Simulation summary

gaseous MgCp(OSiMe3)⁻, doublet, anion of: (cyclopentadienyl)(trimethylsiloxo)magnesium | ωB97X-D3(BJ) | Hirshfeld partial charge on magnesium: 0.16 e | cyclopentadienyl Hirshfeld charge q(Cp): -0.55 e | Hirshfeld charge of the trimethylsilanolate ligand: -0.61 e | spin population (Hirshfeld) of the magnesium atom: 0.77 | Hirshfeld spin density on the cyclopentadienyl ligand: 0.16 | Hirshfeld spin population on the trimethylsiloxo ligand: 0.07
BP (space group F-43m), N on P's site at the B core of the 30° Shockley partial, Burgers vector 1/6⟨112⟩, line along ⟨110⟩, glide plane (111), core structure: glide set, with its core atoms paired along the line, one defect per 12.8 Å of line | HSE06 on r2SCAN geometries (remark: the same calculation in r2SCAN missed its lab check in Si) | dislocation binding energy for a Fermi level 0.16 eV above the valence band maximum, positive if attractive: 0.65 eV | dislocation binding energy for a Fermi level 1.69 eV above the valence band maximum, positive if attractive: 0.65 eV
interstitial O near the interface of SiO2 on the polar faces of Al0.25Ga0.75N, 2.4 Å into the Al0.25Ga0.75N from interface 2, the N face, (000-1), of Al0.25Ga0.75N against SiO2, bonded to 2 Al + 2 Ga at charge +2, bonded to 2 Al + 1 Ga at charge -2 | HSE06 (remark: one site in one model; a metastable level; this method missed its lab check; includes rebonding) | trap energy ET − Ev in Al0.25Ga0.75N band-edge reference, vertical transition -1 → 0: 0.36 eV | structural relaxation energy after vertical charging, q = -1 to q = 0: 2.63 eV | mass-weighted structural difference between the equilibrium geometries in charge states 0 and -1: 10.6 amu^½ Å
hexagonal lanthana, C incorporated on the La sublattice, spin magnetic moments of 1 and 0 μB in charge states +2 and +1, respectively | DD-r2SCAN + one-dimensional multiphonon theory with HSE06 coupling (remark: the same atoms are lower as another defect; the host also self-traps holes; from an extrapolated curve; such values missed their lab check badly, and real capture can be far faster) | σp(T = 300 K) for direct multiphonon capture of a hole at a defect of charge +1: 1.8e-16 cm²
gaseous SiCl2(OEt), name: dichloro(ethoxo)silicon | binary-encounter-Bethe (BEB) theory on G0W0 levels//ωB97X-D3(BJ) (remark: not checked against measurements) | total electron impact ionisation cross-section at 70 eV: 16.9 Å² | total electron impact ionisation cross-section at 100 eV: 16.4 Å² | total electron impact ionisation cross-section at 200 eV: 12.9 Å² | total electron impact ionisation cross-section at 500 eV: 7.49 Å² | total electron impact ionisation cross-section at 1000 eV: 4.52 Å²
C (space group Fd-3m), In on C's site, net spin 1 μB at charge 0 and 0 μB at charge -1 | DD-r2SCAN (remark: such values missed their lab check) | vertical emission energy for recombination of a conduction band electron with the defect in charge state 0: 3.60 eV | vertical excitation energy from the defect level to the CBM, initial charge state -1: 3.98 eV | vertical PL energy, valence band hole captured by the defect at q = -1: 1.61 eV | optical ionization energy (vertical) for hole detrapping from charge 0: 1.98 eV
monoclinic gallium(III) oxide, S incorporated on the O sublattice, charge +3, spin 1/2, on the O site with 3 Ga at a mean 1.91 Å, about C1 symmetry, nucleus: Ga with 5 O at 1.88 to 2.03 Å, 2.92 Å from the atom with the most spin | r2SCAN on HSE06 geometries (remark: this charge is never the stable one) | ⁶⁹Ga quadrupole coupling constant: 21.0 MHz | net spin within the atom's Voronoi cell: 0.003 electrons
amorphous In-Ga-Zn-O (In:Ga:Zn = 1:1:2), O atom (bonded to 1 Ga and 2 Zn; 3.21 Å from the defect) at interstitial H (charge -1; as H on metal; nearest metals Ga at 1.6 Å, In at 2.2 Å, Zn at 2.6 Å, Zn at 2.7 Å and Ga at 3.6 Å) | r²SCAN (remark: such values missed their lab check; a learned potential made the glass; usually not the lowest form at this charge; includes a lasting rearrangement of the glass) | ¹⁷O quadrupole coupling constant (C_Q): 4.58 MHz | EFG tensor asymmetry: 0.69